[r2SCAN+rVV10] AgSn2Se3S (R-3m): theoretical band gap = 0.00 eV
[r2SCAN+rVV10] monoclinic C₁₁H₁₅BINO₄ (P2₁, No. 4): energy above hull = 186 meV/atom, cohesive energy = 4.76 eV/atom, density = 1.89 g/cm³, formation energy with spin-orbit coupling = -0.406 eV/atom
[r2SCAN meta-GGA] tetragonal Sr₂LaRh₄Sb₃ (P4̄m2, No. 115): mean Bader basin volume (Sr) = 19.3 Å³, mean Bader basin volume (La) = 21.6 Å³, mean Bader basin volume (Rh) = 23.7 Å³, mean Bader basin volume (Sb) = 25.9 Å³
[r2SCAN+U] monoclinic Ba₃Co₂RuO₉ (Cm, No. 8): electrons per atom (filled shells, O 2p) = 5.1, band centre from the valence band top (filled shells, O 2p) = -2.81 eV
[r2SCAN meta-GGA] tetragonal BaMg₉Pt₂ (I4₁/amd, No. 141): mean Bader basin volume (Ba) = 31.0 Å³, mean Bader basin volume (Mg) = 13.0 Å³, mean Bader basin volume (Pt) = 60.2 Å³
[r2SCAN meta-GGA] Hf2ZrCu (P4/mmm): states at the Fermi level per eV per atom of its element (Hf 5d) = 0.80, states at the Fermi level per eV per atom of its element (Zr 4d) = 0.38, states at the Fermi level per eV per atom of its element (Cu 3d) = 0.099
[r2SCAN meta-GGA] orthorhombic Y₆Zn₅Ga (Cmmm, No. 65): shear modulus = 40.3 GPa, Young's modulus = 101 GPa, Poisson ratio = 0.25, density = 5.68 g/cm³, hydrostatic bulk modulus = 66.8 GPa, universal anisotropy index = 0.51
[r2SCAN meta-GGA] orthorhombic CaAg₁₀Ga₂ (Fmmm, No. 69): reflectance (450 nm) = 72 %, reflectance (550 nm) = 79 %, reflectance (633 nm) = 82 %, reflectance (650 nm) = 82 %